First-principles data

formula & symmetry & case & functional & remark & result \\
\hline
chalcopyrite magnesium silicon nitride & - & - & TASK & - & calculated TASK band gap indirectness (E$_{dir}$ − E$_g$) 0.22 eV \\
PbGd2S4 & I-42d & (100) surface & r²SCAN & may be polar & γ$_{surf}$ 0.76 J/m2 \\